DFT results

Calculations on orthorhombic B₄C₄Nd₄Se₂Te [#64] with r2SCAN+rVV10 yield an E_f of -1.0 eV/atom.
Calculations on MnAlN2 [I-42d] with r2SCAN yield an E_f of -0.9 eV/atom.
Calculations on orthorhombic Fe₂Mn₃Ni₂RuZr₄ [#38] with r2SCAN yield an E_f of -0.3 eV/atom.
Calculations on triclinic thallium rhenium technetium oxide Tl₂ReTc₃O₁₆ [#2] with r2SCAN+rVV10 yield an E_f of -1.4 eV/atom.
With r2SCAN, we obtain for monoclinic trizinc dinitride (Zn₃N₂) [#12] an E_f of 0.0 eV/atom. Measurements on Zn3N2 (Ia-3) find a formation enthalpy of -0.0468 eV/atom (298.15 K).
With rev-vdW-DF2, we obtain for NaPtAsS2 [Cmc21] an E_f of -0.6 eV/atom.
Calculations on monoclinic BiMo₂O₁₀ [#11] with r2SCAN+rVV10 yield an E_f of -1.5 eV/atom.
With r2SCAN, we obtain for herzenbergite (tin(II) sulfide) an E_f of -0.5 eV/atom. As measured, it has a formation enthalpy of -100 kJ/mol (298 K).
With r2SCAN, we obtain for orthorhombic cesium metatitanate (Cs₂TiO₃) [#63] an E_f of -2.6 eV/atom.
Calculations on orthorhombic ordered Mg₀.₂Zn₀.₈S [#31] with r2SCAN yield an E_f of -1.1 eV/atom.
With r2SCAN, we obtain for monoclinic intermetallic ZrNbGa₄ [#12] an E_f of -0.5 eV/atom.
With r2SCAN, we obtain for monoclinic osmium gallium silicide Os₂Ga₅Si [#7] an E_f of -0.2 eV/atom.
Calculations on Rb2ThTi2O7 [I4/mmm] with r2SCAN yield an E_f of -3.2 eV/atom.
With r2SCAN, we obtain for Lu2Y2Ge3 [I213] an E_f of -1.0 eV/atom.
With r2SCAN+U, we obtain for rhombohedral lanthanum scandium oxide (LaScO₃) [#167] an E_f of -3.9 eV/atom.
Calculations on orthorhombic CdGa₆Hg₂Ir₄Pd₂Ru [#25] with r2SCAN yield an E_f of -0.4 eV/atom.
Calculations on cubic intermetallic YPtPb [#216] with PBEsol yield an E_f of -0.8 eV/atom.
With r2SCAN, we obtain for Ta4InGaSnC2 [P3m1] an E_f of -0.4 eV/atom.
Calculations on triclinic Ge₃₉Se₃₂TcTe₈ [#1] with r2SCAN yield an E_f of -0.1 eV/atom.
Calculations on triclinic copper titanium oxide Cu₂Ti₃O₇ [#2] with r2SCAN yield an E_f of -2.6 eV/atom.
With r2SCAN, we obtain for WO3 [I-42d] an E_f of -2.3 eV/atom. Experiment gives WO3 (P21/c) a formation enthalpy of -201.45 kcal/mol (298 K, yellow form).
With r2SCAN, we obtain for tetragonal CPaSi₂V₂ [#123] an E_f of -0.7 eV/atom.
Calculations on Li3Mn2TaO6 [Fddd] with r2SCAN+U yield an E_f of -2.5 eV/atom.
Calculations on monoclinic AsB₆P₅ [#5] with r2SCAN yield an E_f of -0.4 eV/atom.